crystal, theory, remark, step-edge diffusion hop rate per path along the lower side of the step at 25 °C [s⁻¹], step-edge diffusion hop rate per path along the lower side of the step at 100 °C [s⁻¹], step-edge diffusion hop rate per path along the lower side of the step at 250 °C [s⁻¹], step-edge diffusion hop rate per path along the lower side of the step at 400 °C [s⁻¹]
"a single Rh adatom at an A step (with a square microfacet), with W in every second site of its edge, of Rh(111)", transition-state theory on r2SCAN+rVV10 with PBEsol's prefactor, this method missed its lab check on barriers; the slab's magnetism may be an artefact; the added element's arrangement is assumed, 1.1e-07, 0.00093, 29, 8900
single Ag adatom at a close-packed step on vicinal Mo(110), transition-state theory on r2SCAN+rVV10, this method missed its lab check on barriers; the slab's magnetism may be an artefact, 2.5e+08, 1.4e+09, 9.6e+09, 2.8e+10
lone Ni adatom at a B-type step edge on the Ni(111) surface, transition-state theory on RPBE, the same calculation in r2SCAN+rVV10 missed its lab check on barriers, 1.5e+06, 2.5e+07, 6.3e+08, 3.8e+09
single Pt adatom at a close-packed step on vicinal Cu(100), transition-state theory on r2SCAN+rVV10, this method missed its lab check on barriers, 5700, 320000, 3e+07, 3.8e+08
isolated Ru adatom at the B step of Ru(0001) (triangular microfacet) whose edge row has W in every third site, transition-state theory on r2SCAN+rVV10 with PBEsol's prefactor, this method missed its lab check on barriers; the program warned about an electronic state; the slab's magnetism may be an artefact; the added element's arrangement is assumed, 16, 2700, 910000, 2.3e+07
single Rh adatom at a square-microfacet (A-type) step on the Ir(111) surface, transition-state theory on PBEsol with r2SCAN+rVV10's prefactor, the same calculation in r2SCAN+rVV10 missed its lab check on barriers, 3.4e-05, 0.098, 880, 140000
individual Cu adatom at the Au(111) B-step with triangular microfacets, transition-state theory on r2SCAN+rVV10, this method missed its lab check on barriers, 1.1e+08, 7.9e+08, 7.7e+09, 2.7e+10
Ag adatom at a close-packed step edge on Ag(100), transition-state theory on r2SCAN+rVV10, this method missed its lab check on barriers, 1.2e+07, 1.4e+08, 2.3e+09, 1.1e+10
single Cu adatom at a close-packed step of fcc Co(100), transition-state theory on RPBE, the same calculation in r2SCAN+rVV10 missed its lab check on barriers, 1.8e+08, 1.3e+09, 1.2e+10, 4.3e+10
single Cu adatom at a close-packed step on vicinal Ta(110), transition-state theory on r2SCAN+rVV10 with PBEsol's prefactor, this method missed its lab check on barriers; the slab's magnetism may be an artefact, 720000, 1.5e+07, 4.7e+08, 3.2e+09